Simulation summary

[DFT (PBEsol)] cubic Ti2MoRh (space group Fm-3m): average volume per atom = 14.6 Å³/atom